First-principles data

crystal, case, functional, remark, net growth per cycle of ruthenium at a deposition temperature of 100 °C [atoms/nm²], net growth per cycle of ruthenium at a deposition temperature of 300 °C [atoms/nm²], net growth per cycle of ruthenium at a deposition temperature of 400 °C [atoms/nm²]
thermal atomic layer deposition of ruthenium on Ru(0001) from the Ru(C6H6)(tmm) precursor and HCHO co-reactant, "doses: 10 Pa for 2 s then 100 Pa for 10 s, with 5 s purges, tmm: trimethylenemethane", a mean-field microkinetic model on rev-vdW-DF2 (worse than guessing on published processes), "this model missed its lab check; the model has no sink for the precursor's carbon, so any that stays limits growth; no growth of Ru, with solid C favoured; that may be false, as this functional puts deposition too far uphill", 0.00, 0.00, 0.00